- HfSiO4 in I41/amd, vacancy of O, net spin 0 μB at charge -2 and 1 μB at charge -3: DD-r²SCAN (remark: the spin is unsure; a lower electronic state was found; such values missed their lab check) full width at half maximum of the emission band at 0 K for hole capture at charge -3 0.56 eV
- bcc W(110) / one sheet of graphene / fcc Cu(111) junction, bottom first, surface-cell ratio 7:9:9, strained no more than 2.6%, each crystal rotated 6° then 0° from the previous one measured between close-packed rows, zigzag rows of the sheet: r²SCAN+rVV10 (remark: an idealized interface) interlayer spacing (between the lower W and the graphene) 2.38 Å, shortest W-C distance (between the lower W and the graphene) 2.24 Å